The point defect C_i in zincblende Si0.5Ge0.5 (an ordered alloy, charge +1, spin 1/2, about C2v symmetry, nucleus: Ge with 4 Si at 2.38 to 2.40 Å, 3.33 Å from the atom with the most spin, mean of 4 alike) was studied in HSE (remark: sensitive to the k-mesh; rough, as it's sensitive to the k-mesh; the isotropic part lacks core polarization), where its smallest-magnitude principal value of the ⁷³Ge hyperfine tensor equals -9.47 MHz, its germanium-73 hyperfine tensor eigenvalue with the middle absolute value equals -9.73 MHz and its ⁷³Ge principal hyperfine coupling constant (largest in magnitude) equals -16.7 MHz.
Within HSE, a vacancy of Ge in diamond-cubic Ge (Fd-3m) (at the measured lattice, charge -2, spin 1, about C3v symmetry, nucleus: Ge with 4 Ge at 2.45 to 2.51 Å, 2.51 Å from the atom with the most spin, mean of 6 alike) (remark: the ground state is unsure; probably depends on the cell's size; sensitive to the k-mesh; rough, as it's sensitive to the k-mesh; the isotropic part lacks core polarization) is found to have a smallest-magnitude principal value of the ⁷³Ge hyperfine tensor of -5.51 MHz, a germanium-73 hyperfine tensor eigenvalue with the middle absolute value of -5.92 MHz and a ⁷³Ge principal hyperfine coupling constant (largest in magnitude) of -10.3 MHz.
A vacancy of O in alpha-quartz GeO2 (P3121) (charge +1, spin 1/2, about C1 symmetry, nucleus: Ge with 4 O at 1.70 to 1.92 Å, part of the defect, 4.39 Å from the atom with the most spin) was studied in HSE (remark: this charge is never the stable one; the isotropic part lacks core polarization), where its smallest-magnitude principal value of the ⁷³Ge hyperfine tensor equals -0.01 MHz, its germanium-73 hyperfine tensor eigenvalue with the middle absolute value equals -0.01 MHz and its ⁷³Ge principal hyperfine coupling constant (largest in magnitude) equals -0.13 MHz.